Computed values

TlCN [P4/nmm] / DFT-HSE06 / magnetic moment 0.00 μB per atom
CsLuBiF₇ (cesium lutetium bismuth fluoride) [Cmcm] / DFT-r2SCAN / magnetic moment 0.00 μB per atom
Hg3(BO3)2 [R-3c] / r2SCAN+rVV10 / magnetic moment 0.00 μB per atom
Sm2ZrS5 [Pnma] / DFT-r2SCAN (remark: 4f moments left out) / magnetic moment 0.00 μB per atom
KCN [I4mm] / DFT-r2SCAN / magnetic moment 0.00 μB per atom
Y₅O₄F₇ [Aem2] / r2SCAN0 / magnetic moment 0.00 μB per atom
ScZnPO [R3̄m] / r2SCAN+rVV10 / magnetic moment 0.00 μB per atom
Ca₂CdP₂ (calcium cadmium phosphide) [Cmc2₁] / DFT-PBE / magnetic moment 0.00 μB per atom
Lu2(CN2)3 [R-3c] / DFT-r2SCAN / magnetic moment 0.00 μB per atom
PaNbN₂ (protactinium niobium nitride) [Pnma] / DFT-r2SCAN / magnetic moment 0.00 μB per atom
L12 LaPd₃ / DFT-r2SCAN / magnetic moment 0.00 μB per atom
Co₂Pd₆Pt intermetallic [Cmmm] / DFT-r2SCAN / magnetic moment 0.72 μB per atom
Ba₅Mg₂Th₂O₁₁ (barium magnesium thorium oxide) [I4/mmm] / DFT-r2SCAN / magnetic moment 0.00 μB per atom
Cs₂Al₂O(AsO₄)₂ [P1̄] / DFT-r2SCAN / magnetic moment 0.00 μB per atom
USi2 [I41/amd] / DFT-r2SCAN / magnetic moment 0.00 μB per atom
Li₄Cd₅Bi₅ intermetallic [R3m] / r2SCAN+rVV10 / magnetic moment 0.00 μB per atom
YHfOsIr intermetallic [P4mm] / DFT-PBE / magnetic moment 0.00 μB per atom
BaSrMnO3(OH) [P21] / r2SCAN+rVV10 / magnetic moment 0.00 μB per atom
Na₂CaBr₄ (sodium calcium bromide) [Cmmm] / DFT-PBE / magnetic moment 0.00 μB per atom
Sr₅Ni₃O₁₂ (strontium nickel oxide) [P1̄] / r2SCAN+U (remark: the magnetic order is undecided) / magnetic moment 0.00 μB per atom
LiMnNb₂O₆ (lithium manganese niobium oxide) [R3] / DFT-r2SCAN / magnetic moment 0.40 μB per atom
Ca₃NiMn₆O₁₆ (calcium nickel manganese oxide) [Cm] / DFT-r2SCAN / magnetic moment 0.00 μB per atom
K₇Co₈O₁₆ (potassium cobalt oxide) [P4mm] / r2SCAN+U (remark: the magnetic order is undecided) / magnetic moment 0.01 μB per atom
Zr₃Ir intermetallic [I4̄2m] / DFT-r2SCAN / magnetic moment 0.06 μB per atom